DFT results

Compound	Space group	Method	Remark	Mixing energy relative to MgMoN₂ and MgWN₂ in the P63/mmc structure [meV/atom]
monoclinic WMoMg₂N₄	C2/m	hybrid DFT (HSE06)	doubtful: it includes the strain energy of another functional's geometry	-4.070